Simulation summary

## orthorhombic calcium tartrate (CaH₄C₄O₆) (C222₁), at 300 K
r2SCAN meta-GGA results
lattice contribution to the thermal conductivity: 2.1 W/mK
isotopically pure lattice thermal conductivity: 2.1 W/mK
lattice thermal conductivity κL for 100 nm grains: 1.8 W/mK
lattice heat diffusivity: 0.99 mm²/s
heat-capacity-weighted mean anharmonic linewidth relative to frequency (%): 2.7

## monoclinic copper metaphosphate (CuP₂O₆) (C2/c), at 300 K
r2SCAN meta-GGA results
a-axis phonon thermal conductivity κph: 1.0 W/mK
lattice thermal conductivity κl in the b direction: 1.9 W/mK